{"compound": "Pr2Ti3O9", "space_group": "#165", "method": "r2SCAN meta-GGA", "shear modulus [GPa]": 98, "Young's modulus [GPa]": 251}